Crystal & Symmetry & System & Theory & Result \\
\hline
PtPdTe$_{2}$Se$_{2}$ & #6 & neutral Te antisite on the Pd site (TePd), 24-site supercell & LDA & density of electronic states g(E) within roughly 0.4 eV on either side of the Fermi level 0.405 states/eV per atom \\
InGaP$_{2}$(100) slab & #31 & 4.0 Å thick film & GGA-PBEsol & EA 3.76 eV \\
SnGe(10$\bar{1}$0) slab & #164 & slab thickness 7.6 Å, H-passivated & GGA-PBE & calculated E$_{g}$ 0.00 eV \\
TlSe-type TlInTe$_{2}$(101) slab & - & 10.7 Å thick film & PW91 & EA 3.97 eV \\